DFT results

formula & case & method & remark & result \\
\hline
a 6-layer stack of MoS2 in AbA CaC BcB CaC AbA BcB stacking & sites lettered from the bottom, anions in capitals & rev-vdW-DF2 & not checked against measurements & difference in mean electrostatic potential at the atomic sites (layer 2 minus layer 1, counted from the bottom) 71.6 mV; difference in mean electrostatic potential at the atomic sites (layer 3 minus layer 2, counted from the bottom) 62.3 mV; difference in mean electrostatic potential at the atomic sites (layer 4 minus layer 3, counted from the bottom) -62.2 mV; difference in mean electrostatic potential at the atomic sites (layer 5 minus layer 4, counted from the bottom) -63.5 mV; difference in mean electrostatic potential at the atomic sites (layer 6 minus layer 5, counted from the bottom) -71.6 mV \\
5-layer stack of H-MoTe2 in AbA CaC BcB CaC AbA stacking & stacking notation starts at the bottom, capitals mark anions & LDA & not checked against measurements & difference in mean electrostatic potential at the atomic sites (layer 2 minus layer 1, counted from the bottom) 79.6 mV; difference in mean electrostatic potential at the atomic sites (layer 3 minus layer 2, counted from the bottom) 64.8 mV; difference in mean electrostatic potential at the atomic sites (layer 4 minus layer 3, counted from the bottom) -64.8 mV; difference in mean electrostatic potential at the atomic sites (layer 5 minus layer 4, counted from the bottom) -79.6 mV \\
a 4-layer stack of GaS in AbbA BccB CbbC AccA stacking & sites lettered from the bottom, anions in capitals & optB86b-vdW & not checked against measurements & difference in mean electrostatic potential at the atomic sites (layer 2 minus layer 1, counted from the bottom) -7.3 mV; difference in mean electrostatic potential at the atomic sites (layer 3 minus layer 2, counted from the bottom) 0.0 mV; difference in mean electrostatic potential at the atomic sites (layer 4 minus layer 3, counted from the bottom) 7.4 mV \\
6L WSe$_{2}$ stack with AbA BcB AbA CaC BcB CaC stacking & stacking notation starts at the bottom, capitals mark anions & HSE06 on r2SCAN+rVV10 geometries & not checked against measurements & difference in mean electrostatic potential at the atomic sites (layer 2 minus layer 1, counted from the bottom) -36.2 mV; difference in mean electrostatic potential at the atomic sites (layer 3 minus layer 2, counted from the bottom) 45.5 mV; difference in mean electrostatic potential at the atomic sites (layer 4 minus layer 3, counted from the bottom) 46.5 mV; difference in mean electrostatic potential at the atomic sites (layer 5 minus layer 4, counted from the bottom) 45.4 mV; difference in mean electrostatic potential at the atomic sites (layer 6 minus layer 5, counted from the bottom) -51.8 mV \\
6-layer stack of BN in Ab Bc Ab Ca Ab Bc stacking & stacking notation starts at the bottom, capitals mark anions & HSE06 on r2SCAN+rVV10 geometries & not checked against measurements & difference in mean electrostatic potential at the atomic sites (layer 2 minus layer 1, counted from the bottom) 130.7 mV; difference in mean electrostatic potential at the atomic sites (layer 3 minus layer 2, counted from the bottom) -113.3 mV; difference in mean electrostatic potential at the atomic sites (layer 4 minus layer 3, counted from the bottom) -115.1 mV; difference in mean electrostatic potential at the atomic sites (layer 5 minus layer 4, counted from the bottom) 112.8 mV; difference in mean electrostatic potential at the atomic sites (layer 6 minus layer 5, counted from the bottom) 91.1 mV \\
5-layer MoSe$_{2}$ in AbA BcB CaC BcB CaC stacking & stacking notation starts at the bottom, capitals mark anions & LDA & not checked against measurements & difference in mean electrostatic potential at the atomic sites (layer 2 minus layer 1, counted from the bottom) -53.8 mV; difference in mean electrostatic potential at the atomic sites (layer 3 minus layer 2, counted from the bottom) -64.9 mV; difference in mean electrostatic potential at the atomic sites (layer 4 minus layer 3, counted from the bottom) 61.7 mV; difference in mean electrostatic potential at the atomic sites (layer 5 minus layer 4, counted from the bottom) -78.3 mV \\
5-layer stack of InSe in AbbA BccB AbbA CaaC AbbA stacking & stacking notation starts at the bottom, capitals mark anions & r2SCAN+rVV10 & not checked against measurements & difference in mean electrostatic potential at the atomic sites (layer 2 minus layer 1, counted from the bottom) 12.1 mV; charge transfer (CT) in electrons from lower layer 1 to upper layer 2 0.22 ×10¹² cm⁻²; difference in mean electrostatic potential at the atomic sites (layer 3 minus layer 2, counted from the bottom) 2.8 mV; charge transfer (CT) in electrons from lower layer 2 to upper layer 3 -0.34 ×10¹² cm⁻²; difference in mean electrostatic potential at the atomic sites (layer 4 minus layer 3, counted from the bottom) 0.7 mV; charge transfer (CT) in electrons from lower layer 3 to upper layer 4 -0.31 ×10¹² cm⁻² \\